Calculated properties

- Ca4Sn3O10 in I4/mmm: GGA-PBEsol direction-averaged hole mass m_h (harmonic mean) 1.145 m_e